Computed values

HgPb2Br4 in C2/m | PBEsol | theoretical E<sub>gap</sub>: 1.23 eV
cubic magnesium palladium copper germanide (MgPdCuGe) in F-43m, cubic | MACE-MPA-0 (machine-learned potential) (remark: without LO-TO splitting) | top zone-centre optical mode: 243 cm^-1
rhombohedral yttrium indium gallium nitride (YIn<sub>3</sub>GaN<sub>5</sub>) in R3m, rhombohedral, lattice fixed to that of ScIn<sub>3</sub>GaN<sub>5</sub> | HSE06 | wavenumber of the lowest-lying optical phonon at the Brillouin zone centre (negative if imaginary): 33.79 cm^-1
B4PAs2Sb in Pmm2, +0.5% biaxial strain in the (100) plane | GLLB-SC | theoretical E<sub>gap</sub>: 0.93 eV
ScBN2 in P2/m | PET-OMat-S (machine-learned potential) | volume: 10.5 Å³ per atom
triclinic IBrCl<sub>2</sub> in P-1, triclinic | rVV10 | Hill-averaged shear modulus G<sub>H</sub>: 6.14 GPa | Young's modulus E in the Hill approximation: 16.14 GPa | Poisson's ratio (Voigt–Reuss–Hill average): 0.314
sanmartinite (zinc tungsten oxide), uniaxial [001] strain of +2.4% | PBEsol | static dielectric constant κ: 20.2 [measured: unstrained ZnWO4 (P2/c): static permittivity = 16.6]
La2PtPdP2 in P-6m2, +2% biaxial strain in the (0001) plane | HSE06 | volume: 21.4 Å³ per atom